DFT results

[optB88-vdW] trigonal Ru₂NiGe₂Si (P3m1), at 3 GPa: calculated bandgap = 0.00 eV
[r2SCAN+rVV10] WSO6 (P4/mmm) (remark: doubtful): DOS within ~0.2 eV of EF = 0.053 states/eV per atom
[DFT (PBEsol)] cubic Cs₂AgYCl₆ (Fm3̄m), on the lattice of Cs2NaYCl6: calculated minimum vertical band gap = 4.112 eV
[PET-OMat-S+D3(BJ) (machine-learned potential)] WZ indium arsenide, -3% biaxial strain in the (0001) plane: energy difference ΔE with respect to the unstrained lattice = 18.93 meV atom⁻¹, average in-plane stress (σxx + σyy)/2 (tensile > 0) = -3.697 GPa
[PET-OMat-S (machine-learned potential)] monoclinic Y₃Sc₂InN₆ (Cm): volume per atom = 13.4 Å^3/atom
[DFT (PBEsol)] rhombohedral Zn₂HfSnO₆ (R3), +1.2% biaxial strain in the (11-20) plane: CBM effective mass = 0.28 m_0
[optB88-vdW] rhombohedral SnCdSeTe (R3m), on the lattice of SnGeSeTe: calculated bandgap = 0.00 eV
[LAK] hexagonal BaPtAl (P6̄m2) (remark: doubtful: it includes the strain energy of another functional's geometry): formation energy from the elements = -0.80 eV atom⁻¹
[DFT (PBE)] trigonal Na₃BrI₂ (P3̄m1), +1% biaxial strain in the (0001) plane: static dielectric constant ε0 = 8.1
[DFT (PBEsol)] hexagonal HfCo₆Ge₄Si₂ (P6̄m2), +2% biaxial strain in the (11-20) plane: volume per atom = 12.7 Å^3/atom
[PET-OMAD-S (machine-learned potential)] tetragonal Li₂ClF (P4/mmm), +3% uniaxial strain along [100] (remark: without LO-TO splitting): ω_max(Γ) = 530 cm-1
[MACE-MPA-0 (machine-learned potential)] tetragonal InBP₂ (P4̄m2): volume per atom = 18.0 Å^3/atom
[r2SCAN meta-GGA] monoclinic Sc₄O₃S₃ (P2/m), at 8 GPa: volume per atom = 14.7 Å^3/atom
[DFT-LDA] rhombohedral Li₄AgF₅ (R3̄m), +2% biaxial strain in the (0001) plane: volume per atom = 8.9 Å^3/atom
[DFT (PBEsol)] tetragonal SrPbTi₂O₆ (I4̄2m), -1% biaxial strain in the (001) plane: volume per atom = 11.8 Å^3/atom
[DFT (PBE)] tetragonal Ba₄BiSb (I4mm), -0.8% biaxial strain in the (001) plane: volume per atom = 44.9 Å^3/atom
[MACE-MPA-0 (machine-learned potential)] tetragonal ZnGeSi₂N₄ (I4̄), -3% uniaxial strain along [001]: volume per atom = 11.5 Å^3/atom
[DFT (PBEsol)] rhombohedral In₆AlP₄As₃ (R3m), -0.5% uniaxial strain along [0001]: energy difference ΔE with respect to the unstrained lattice = 0.214 meV atom⁻¹, σ_uniaxial (tensile > 0) = -0.519 GPa
[HSE06 hybrid DFT] GeBiSbTe₄, sheet, +2% uniaxial strain in its plane, at right angles to a shortest lattice vector, other dimensions held: calculated minimum vertical band gap = 0.699 eV
[DFT (PBE)] wurtzite CdTe (P63mc), +3% biaxial strain in the (0001) plane: CBM effective mass = 0.05 m_0 [lab value: unstrained CdTe (F-43m): electron mass 0.11 m_e (density-of-states)]
[EAM (force field)] CsCl-type cobalt aluminide, +1% biaxial strain in the (001) plane, other dimensions held: energy difference ΔE with respect to the unstrained lattice = 2.048 meV atom⁻¹, average in-plane stress (σxx + σyy)/2 (tensile > 0) = 2.389 GPa
[MS2] Sr2HfRuO6 (C2/m): calculated bandgap = 0.00 eV
[DFT (PBEsol)] monoclinic Ge₈S₃Se₂Te₃ (C2/m): volume per atom = 22.1 Å^3/atom
[DFT (PBE)] orthorhombic Tb₂Ni₃Zn₄Ga₅ (Cmcm): lattice parameter a = 12.77 angstrom, cell length b = 7.515 angstrom, c = 9.308 angstrom
[DFT-LDA] orthorhombic lanthanum titanium trioxide (Pnma): DOS within ~0.4 eV of EF = 0.449 states/eV per atom
[GFN1-xTB (tight binding)] trigonal In₃AlGa₂P₆ (P31m): bulk modulus B = 71 GPa
[DFT (PBEsol)] ScGaN2 (P3m1): volume per atom = 12.8 Å^3/atom
[HSE06 hybrid DFT] Ga2Al4SbAs5 (P3m1): calculated bandgap = 0.74 eV
[SevenNet-l3i5 (machine-learned potential)] trigonal MgCd₂S₂Se (P3m1): formation energy from the elements = -0.87 eV atom⁻¹
[PBE+D3(BJ)] trigonal Ag₇In₃ (P3m1), -0.75% biaxial strain in the (0001) plane: DOS within ~0.2 eV of EF = 0.328 states/eV per atom, average in-plane stress (σxx + σyy)/2 (tensile > 0) = -1.087 GPa
[DFT-LDA] orthorhombic SnSiO₄ (Cmmm), +4.5% shear strain between [001] and [010] (remark: without LO-TO splitting): ω_max(Γ) = 849 cm-1
[PBE+U] orthorhombic Eu₂Rh₃Zn₂Al₇ (Cmcm): formation energy from the elements = -0.59 eV atom⁻¹